Computed values

Task: estimate the revTPSS result for Mg2NiPd (space group #225).
Answer: enthalpy of formation -0.34 eV atom⁻¹

Task: estimate the r²SCAN+SOC result for C4NbVW2 (space group #65) (remark: doubtful: it includes the strain energy of another functional's geometry).
Answer: enthalpy of formation -0.21 eV atom⁻¹

Task: estimate the r²SCAN+D4 result for Al2CdSeTe3 (space group #1) (remark: doubtful: it includes the strain energy of another functional's geometry).
Answer: enthalpy of formation -0.65 eV atom⁻¹

Task: estimate the PET-OMat-S (machine-learned potential) result for VB4 (space group Immm).
Answer: enthalpy of formation -0.30 eV atom⁻¹

Task: estimate the DFT (r2SCAN) result for W2SSe3 (space group P-1) (remark: doubtful: it includes the strain energy of another functional's geometry).
Answer: enthalpy of formation -0.59 eV atom⁻¹

Q: What does PET-OMAD-S (machine-learned potential) give for CaMg2S3 (space group #71)?
A: The enthalpy of formation is -1.71 eV atom⁻¹.

Q: What does DFT (r2SCAN) give for germanium diphosphide (GeP2) (space group #205)?
A: The enthalpy of formation is 0.08 eV atom⁻¹.

Q: What does SOGGA11 give for Ba2CaS3 (space group #71)?
A: The enthalpy of formation is -1.88 eV atom⁻¹.

Task: estimate the DFT (r2SCAN) result for BiSb3Se4Te2 (space group #8) (remark: doubtful: it includes the strain energy of another functional's geometry).
Answer: enthalpy of formation -0.25 eV atom⁻¹

Task: estimate the PET-OMAD-S (machine-learned potential) result for Ag5Pt (space group #123).
Answer: enthalpy of formation 0.01 eV atom⁻¹

Q: What does DFT (r2SCAN) give for ordered Ta0.8Nb0.2W (space group #123)?
A: The enthalpy of formation is -0.09 eV atom⁻¹.

Task: estimate the DFT-PBEsol result for ordered Mg0.5Zn0.5Se (space group #160).
Answer: enthalpy of formation -0.92 eV atom⁻¹

Q: What does DFT-PBEsol give for RhSi2V2 (space group #127)?
A: The enthalpy of formation is -0.61 eV atom⁻¹.

Q: What does mBEEF give for CsLiAg2Br4 (space group I222)?
A: The enthalpy of formation is -1.26 eV atom⁻¹.

Task: estimate the DFT (r2SCAN) result for Li2ScSe4Y (space group #10).
Answer: enthalpy of formation -1.90 eV atom⁻¹

Q: What does OFR2 give for Ti2Nb (space group Cmcm)?
A: The enthalpy of formation is 0.09 eV atom⁻¹.

Q: What does DFT-PBEsol give for AuS2Y (space group #166)?
A: The enthalpy of formation is -1.28 eV atom⁻¹.

Q: What does PET-OMAD-S+D3(BJ) (machine-learned potential) give for CdMg2Se2Te (space group #36)?
A: The enthalpy of formation is -0.83 eV atom⁻¹.

Task: estimate the MACE-MPA-0 (machine-learned potential) result for Mn3Pb (space group #194).
Answer: enthalpy of formation 0.34 eV atom⁻¹

Task: estimate the PET-MAD-S 1.6 (machine-learned potential) result for AsIn7Sb6 (space group #160).
Answer: enthalpy of formation -0.25 eV atom⁻¹

Task: estimate the hybrid DFT (HSE06) result for AuAs (space group P21/m) (remark: doubtful: it includes the strain energy of another functional's geometry).
Answer: enthalpy of formation 0.22 eV atom⁻¹

Q: What does r²SCAN+D3(BJ) give for F4Na2O2W (space group #12)?
A: The enthalpy of formation is -2.64 eV atom⁻¹.

Task: estimate the DFT-PBEsol result for CPb3 (space group #156).
Answer: enthalpy of formation 0.81 eV atom⁻¹

Task: estimate the DFT (r2SCAN) result for CaLaPd (space group #63).
Answer: enthalpy of formation -0.56 eV atom⁻¹

Task: estimate the hybrid DFT (HSE06) result for ordered InAs0.75Sb0.25 (space group #160).
Answer: enthalpy of formation -0.31 eV atom⁻¹

Task: estimate the revTPSS result for GaInPSb (space group #6).
Answer: enthalpy of formation -0.09 eV atom⁻¹

Task: estimate the DFT (r2SCAN) result for HfNb3O6 (space group #148).
Answer: enthalpy of formation -2.90 eV atom⁻¹

Q: What does DFT (LDA) give for Zr3Au2In (space group P4/mmm)?
A: The enthalpy of formation is -0.53 eV atom⁻¹.

Q: What does DFT (r2SCAN) give for AuNb (space group #51)?
A: The enthalpy of formation is -0.14 eV atom⁻¹.

Q: What does PET-MAD-S 1.6 (machine-learned potential) give for FLaS2Sr (space group #129)?
A: The enthalpy of formation is -2.99 eV atom⁻¹.

Q: What does DFT-PBEsol give for CdPb3Se3Te (space group #160)?
A: The enthalpy of formation is -0.47 eV atom⁻¹.

Q: What does DFT-PBEsol give for SScTi (space group #129)?
A: The enthalpy of formation is -1.26 eV atom⁻¹.